Calculations on orthorhombic Au₂Cu₄Pt [Cmmm] with MS1 yield a ΔHf of -0.05 eV atom⁻¹.